| formula | space group | functional | V/N [Å³ per atom] |
|---|---|---|---|
| SrTcO3 | C2/m | r2SCAN | 15.0 |
| LaCu2AsP | Cmcm | PBEsol | 17.3 |